DFT results

We ran r2SCAN with HSE06's shift on non-crystalline Ge6As14Sb16S64 (at.%) (remark: a learned potential made the glass) and found that its n(1550 nm) is 2.478.
When non-crystalline (ZnO)0.14(HfO2)0.06(SiO2)0.05(TeO2)0.75 is calculated with r2SCAN+rVV10 (remark: a learned potential made the glass), the density ρ is 5.536 g cm⁻³, the Young's modulus of elasticity is 48.9 GPa, the avg. CN of cations is 4.21, the mean bond length is 1.961 angstrom and the formation energy E_f is -1.41 eV atom⁻¹.
When non-crystalline As15Te18.7Se66.3 (at.%) is calculated with a learned potential, the density ρ is 4.524 g cm⁻³, the number density is 31.15 atoms/nm³ and the average coordination number is 2.172.
When non-crystalline (SiO2)0.6(GeO2)0.34(BaO)0.06 is calculated with r2SCAN+rVV10 (remark: a learned potential made the glass), the density ρ is 2.948 g cm⁻³, the Young's modulus of elasticity is 54.8 GPa, the avg. CN of cations is 4.24, the mean bond length is 1.797 angstrom and the formation energy E_f is -2.56 eV atom⁻¹.
When amorphous Sn43Ga37Zn20 oxide is calculated with r2SCAN+rVV10 (remark: a learned potential made the glass), the density ρ is 6.077 g cm⁻³, the Young's modulus of elasticity is 125 GPa, the avg. CN of cations is 5.16, the mean bond length is 2.001 angstrom and the formation energy E_f is -1.82 eV atom⁻¹.
We ran r2SCAN+rVV10 on non-crystalline (HfO2)0.613(Al2O3)0.156(ZrO2)0.231 (remark: a learned potential made the glass) and found that its density ρ is 7.287 g cm⁻³, its Young's modulus of elasticity is 151 GPa, its avg. CN of cations is 6.00, its mean bond length is 2.050 angstrom and its formation energy E_f is -3.58 eV atom⁻¹.
When non-crystalline SiO1.687N0.209 is calculated with a learned potential, the density ρ is 2.325 g cm⁻³, the number density is 69.89 atoms/nm³ and the cation coordination number (average) is 3.997.
We ran r2SCAN with HSE06's shift on non-crystalline (Al2O3)0.448(HfO2)0.433(Y2O3)0.045(SrO)0.075 (remark: a learned potential made the glass) and found that its calculated E_Tauc is 5.80 eV and its n(633 nm) is 1.835.
We ran r2SCAN+rVV10 on non-crystalline Hf0.94Si0.06O1.607N0.262 (remark: a learned potential made the glass) and found that its density ρ is 9.327 g cm⁻³, its Young's modulus of elasticity is 155 GPa, its avg. CN of cations is 6.20, its mean bond length is 2.102 angstrom and its formation energy E_f is -3.38 eV atom⁻¹.
We ran DFT-r2SCAN on non-crystalline Ge44Te24S32 (at.%) (remark: a learned potential made the glass) and found that its static dielectric constant ε0 is 19.8.
When amorphous Zn50Sn20Al16W14 oxide is calculated with r2SCAN with HSE06's shift (remark: a learned potential made the glass), the calculated E_Tauc is 3.47 eV and the n(633 nm) is 1.958.
When non-crystalline Ge41Sb13Te25S21 (at.%) is calculated with r2SCAN with HSE06's shift (remark: a learned potential made the glass), the n(1550 nm) is 4.205.
When amorphous silicon aluminum boron phosphorus oxide (Si$_{0.62}$Al$_{0.2}$B$_{0.12}$P$_{0.06}$O$_{1.87}$) is calculated with r2SCAN with HSE06's shift (remark: a learned potential made the glass), the calculated E_Tauc is 7.35 eV and the n(633 nm) is 1.488.
We ran r2SCAN+rVV10 on non-crystalline Ge39Te54Se7 (at.%) (remark: a learned potential made the glass) and found that its density ρ is 5.327 g cm⁻³, its Young's modulus of elasticity is 23.5 GPa, its average coordination number is 2.78, its mean bond length is 2.659 angstrom and its formation energy E_f is 0.0323 eV atom⁻¹.
We ran DFT-r2SCAN on non-crystalline Ge15As7Te14Se64 (at.%) (remark: a learned potential made the glass) and found that its static dielectric constant ε0 is 10.8.
We ran r2SCAN with HSE06's shift on non-crystalline (B2O3)0.344(Al2O3)0.23(GeO2)0.361(P2O5)0.066 (remark: a learned potential made the glass) and found that its calculated E_Tauc is 5.89 eV and its n(633 nm) is 1.581.
When non-crystalline (ZnO)0.655(Ga2O3)0.17(WO3)0.175 is calculated with r2SCAN with HSE06's shift (remark: a learned potential made the glass), the calculated E_Tauc is 3.65 eV and the n(633 nm) is 1.983.
We ran r2SCAN with HSE06's shift on non-crystalline (SiO2)0.627(B2O3)0.148(GeO2)0.189(Al2O3)0.036 (remark: a learned potential made the glass) and found that its calculated E_Tauc is 6.24 eV and its n(633 nm) is 1.498.
When non-crystalline (Ta2O5)0.257(ZrO2)0.405(HfO2)0.243(Lu2O3)0.095 is calculated with DFT-r2SCAN (remark: a learned potential made the glass), the static dielectric constant ε0 is 19.8.
We ran r2SCAN with HSE06's shift on non-crystalline (HfO2)0.649(Al2O3)0.162(La2O3)0.108(Ta2O5)0.081 (remark: a learned potential made the glass) and found that its calculated E_Tauc is 5.20 eV and its n(633 nm) is 2.003.
When non-crystalline (SiO2)0.613(ZrO2)0.183(Al2O3)0.075(TiO2)0.129 is calculated with r2SCAN+rVV10 (remark: a learned potential made the glass), the density ρ is 2.907 g cm⁻³, the Young's modulus of elasticity is 77.3 GPa, the avg. CN of cations is 4.41, the mean bond length is 1.777 angstrom and the formation energy E_f is -3.12 eV atom⁻¹.
We ran r2SCAN+rVV10 on non-crystalline Ge29Sb37Se34 (at.%) (remark: a learned potential made the glass) and found that its density ρ is 5.375 g cm⁻³, its Young's modulus of elasticity is 32.4 GPa, its average coordination number is 3.03, its mean bond length is 2.633 angstrom and its formation energy E_f is -0.0282 eV atom⁻¹.
When non-crystalline Ge9As30Se61 (at.%) is calculated with r2SCAN with HSE06's shift (remark: a learned potential made the glass; this method failed a lab check: Tauc gap, between like materials), the calculated E_Tauc is 1.52 eV.
When amorphous Si51Sr49 oxynitride with 34% N is calculated with a learned potential, the density ρ is 3.715 g cm⁻³, the number density is 66.53 atoms/nm³ and the cation coordination number (average) is 5.368.
We ran DFT-r2SCAN on amorphous tin zinc silicon oxide (Sn$_{0.37}$Zn$_{0.33}$Si$_{0.3}$O$_{1.67}$) (remark: a learned potential made the glass) and found that its static dielectric constant ε0 is 10.2.
We ran r2SCAN with HSE06's shift on non-crystalline Si0.55Ca0.18Mg0.18B0.09O0.971N0.416 (remark: a learned potential made the glass) and found that its calculated E_Tauc is 5.23 eV and its n(633 nm) is 1.719.
We ran r2SCAN+rVV10 on non-crystalline In7Ge25Se68 (at.%) (remark: a learned potential made the glass) and found that its density ρ is 4.379 g cm⁻³, its Young's modulus of elasticity is 18.3 GPa, its average coordination number is 2.75, its mean bond length is 2.439 angstrom and its formation energy E_f is -0.247 eV atom⁻¹.
When non-crystalline (HfO2)0.646(BaO)0.312(Al2O3)0.042 is calculated with DFT-r2SCAN (remark: a learned potential made the glass), the static dielectric constant ε0 is 17.4.
When non-crystalline Ge22As43Te35 (at.%) is calculated with DFT-r2SCAN (remark: a learned potential made the glass), the static dielectric constant ε0 is 21.4.
We ran r2SCAN with HSE06's shift on amorphous tin zinc hafnium gallium oxide (Sn$_{0.58}$Zn$_{0.22}$Hf$_{0.14}$Ga$_{0.06}$O$_{1.75}$) (remark: a learned potential made the glass) and found that its n(633 nm) is 2.052.
We ran r2SCAN+rVV10 on non-crystalline Zr0.81Al0.13Sc0.06O0.762N0.762 (remark: a learned potential made the glass) and found that its density ρ is 5.234 g cm⁻³, its Young's modulus of elasticity is 143 GPa, its avg. CN of cations is 5.69, its mean bond length is 2.132 angstrom and its formation energy E_f is -2.56 eV atom⁻¹.
We ran DFT-HSE06 on non-crystalline (MgO)0.52(SiO2)0.48 (remark: a learned potential made the glass) and found that its calculated Eg (with band tails) is 5.14 eV.